First-principles data

Calculations on Ge on Al's site next to O on N's site in wurtzite AlN in P63mc (charge -1, spin 1/2, about C1 symmetry, nucleus: O with 3 Al at 1.77 to 1.84 Å, part of the defect, 2.59 Å from the atom with the most spin) with PBEsol on HSE06 geometries (remark: this charge is never the stable one) yield a ¹⁷O isotropic hyperfine coupling constant of 2.19 MHz, a ¹⁷O anisotropic hfi parameter (A∥ − a)/2 of -3.30 MHz, a quadrupolar coupling constant χ of oxygen-17 of 3.59 MHz and a spin density integrated over the atom's Voronoi cell of 0.025 electrons.

Calculations on gaseous Ta(NtBu)(OH)3 (name: (tert-butylimido)trihydroxotantalum) with binary-encounter-Bethe (BEB) theory on G0W0 levels//ωB97X-D3(BJ) (remark: not checked against measurements) yield a σ$_{ion}$ (total, electron impact, 70 eV) of 24.7 Å², a σ$_{ion}$ (total, electron impact, 100 eV) of 24.4 Å², a σ$_{ion}$ (total, electron impact, 200 eV) of 19.8 Å², a σ$_{ion}$ (total, electron impact, 500 eV) of 11.9 Å² and a σ$_{ion}$ (total, electron impact, 1000 eV) of 7.24 Å².

Calculations on adsorbed O$_2$ on Ru(0001) bearing 1.3 preadsorbed 1,5-cyclooctadiene (cod) molecules per nm² (1.59 nm² cell, cod: 1,5-cyclooctadiene) with RPBE//rev-vdW-DF2 (remark: the same calculation in rev-vdW-DF2 missed its lab check on clean surfaces; an adsorbed state may be short-lived; it may split as it lands) yield an adsorption energy, with more negative values meaning stronger binding of -1.45 eV.

With PBEsol, we obtain for the band of the O-H stretch of OH bonded to Si (one mode per cell) at the reacting site after the step O-H* + O-Ru(EtCp)* → (O)2Ru* + EtCpH (earlier: Ru(EtCp)(dmpd) binds at O-H and loses dmpd as Hdmpd; dmpd = 2,4-dimethylpentadienyl) on amorphous SiO2 with 4.1 OH per nm² (1.5 nm² cell) (remark: not checked against measurements; one small patch, and a learned potential made the glass; the product may have lower forms) an I$_{IR}$ per cell (E ⊥ surface) of 2.1 km/mol.

With PBEsol, we obtain for the band of the antisymmetric C-H stretch of CH3 bonded to Ga (4 modes per cell) at the reacting site before the step O-GaMe2* + H2O → O-GaMe(OH)* + CH4 (earlier: GaMe3 binds at O-H and loses Me as CH4) on amorphous InGaZnO4 with 6.9 OH per nm² (1.2 nm² cell) (remark: one small patch, and a learned potential made the glass) an average bond length for the stretching mode of 1.103 Å.

With HSE06 ΔSCF on r2SCAN+rVV10 geometries, we obtain for a surface Ti atom (bonded to 5 O, and to F of the adsorbate; 1.5 Å below the adsorbate-free surface's top heavy atom) beside reacted HF (split into F (on Ti) and H (on O)) on hydroxylated anatase TiO$_2$(001) surface (4.7 terminal OH/nm²) (coverage 0.78 per nm²) (remark: its lab check passed, but had no case like this; the real surface's full reconstruction is left out; its calibration, in a metal, may not carry over; other products may be lower; less sure for a transition metal in a compound) an E$_B$(Ti 2p3/2) (adsorbate-free surface E$_{vac}$ = 0, calibrated to one experimental line) of 463.74 eV.

With r2SCAN on r2SCAN+rVV10 geometries, we obtain for a C atom (bonded to 3 H and N; C-N 1.46 Å; one of 2 alike) of intact adsorbed SiMe2(NMe2)2 on bare m-HfO$_2$(001) surface (coverage 0.95 per nm²) (remark: the surface is metastable, as it has a lower form; a bond of the surface opens) a Bader effective charge of carbon in the ground state of 0.34 e, a C Bader charge (core-hole state, incl. hole charge) of -0.72 e, a screening electrons gained by the adsorbate with the core hole (Bader count, which overstates charge transfer) of 0.08 and a range (max − min) of C 1s shifts over like atoms in the initial-state approximation of 0.08 eV.

Calculations on Ca at the bcc Mo Σ5 (310)[001] symmetric tilt GB (one solute atom per 0.78 nm²) with RPBE (remark: only its sign in r2SCAN was checked against measurements) yield an effect of solute on work of separation, per solute atom, Rice-Wang (positive = cohesion-enhancing, negative = embrittling), ground-state solute site on either fracture surface of -3.30 eV.

With r2SCAN, we obtain for an O interstitial near where Al$_2$SiO$_5$ meets the (0001) face of GaN (1.3 Å into the GaN from interface 2, the N face, (000-1), of GaN against Al2SiO5, bonded to 4 Ga at charge +2, bonded to 3 Ga at charge -2) (remark: one site in one model; includes a wider rearrangement of the stack; the same calculation in HSE06 missed its lab check) a 0/-2 trap level above the GaN valence band edge of 1.96 eV.

Calculations on Pca2₁ HfO$_2$ with 6.25% Mg on cation sites, compensated by vacancies on 3.12% of O sites ((111) film at +2% biaxial strain, one quasi-random Hf30Mg2O62 cell, uniform polarization reversal through the tetragonal structure) with r2SCAN (remark: the same calculation in r2SCAN+rVV10 missed its lab check; the tetragonal structure is distorted; real films switch at far lower fields) yield an intrinsic coercive field from the maximum slope of the switching path, forward of 13.4 MV/cm and an intrinsic E$_c$ from the steepest slope of the path (backward) of 17.0 MV/cm.

Calculations on interstitial O in amorphous In-Ga-Zn oxide (In:Ga:Zn = 3:1:1) (mean over sites) with DD-PBE0 (remark: a learned potential made the glass; not checked against measurements; it may sooner change its charge at most sites; a lower hop is often missed) yield a lowest single-hop barrier (charge -2, the spare oxide ion moves on) of 0.91 eV and a lowest single-hop barrier (charge 0, the O-O bond passes to another pair of O) of 1.45 eV.

Calculations on the point defect Ge$_{\mathrm{In}}$ in bixbyite In$_2$O$_3$ (S6-symmetric In site, charge +1) with r2SCAN + T-matrix (remark: not checked against measurements; the defect's scattering is probably a little low; a charged defect's resonance can depend on the cell's size) yield a lowest resonance frequency in phonon scattering from the phase shifts, including broad resonances of 4.0 THz.